Simulation summary

r²SCAN run on CsCuTe3Th [Cmcm] finished: r2SCAN-calculated ε_inf = 6.68
r²SCAN run on CrLi3NaO5 [P-1] finished: r2SCAN-calculated ε_inf = 4.10